{"compound": "Sc₅Hf₅Si₆", "space_group": "Amm2", "method": "r2SCAN", "shear modulus of elasticity [GPa]": 77, "E [GPa]": 187}
{"compound": "YAlSe₃", "space_group": "Pm", "method": "r2SCAN", "shear modulus of elasticity [GPa]": 18, "E [GPa]": 45}